Task: estimate the r2SCAN meta-GGA result for Sr2MgGeN in P4/mmm.
Answer: CIE L* 63, CIELAB a* 1, b* -9 and chroma in the CIE L*a*b* colour space 9